1. C11b NbSi2 (space group I4/mmm): DFT-PBE density of states within about 0.4 eV of the Fermi level 0.347 states/eV per atom
2. GeSi5N8 (space group Pm), S replacing N (SN) (site 5 of 8), 1-in-16 replacement: DFT-PBEsol lattice constant a 7.868 Å, lattice constant b 3.002 Å, lattice constant c 7.732 Å, mean distance from the doped site to its 3 nearest neighbours 2.176 Å, change in volume per atom 4.201 %
3. SiGe (space group Pmc21), neutral Si-site vacancy (VSi) (next to 2 Ge and 2 Si), 24-atom cell, Ge-rich growth conditions: DFT (LDA) formation energy 2.58 eV
4. InGa5N6 (space group R3), Ni substituting for Ga (site 3 of 3), 1 in 10: MS2 net spin moment of the cell 3 μB, largest spin moment on one atom 1.811 μB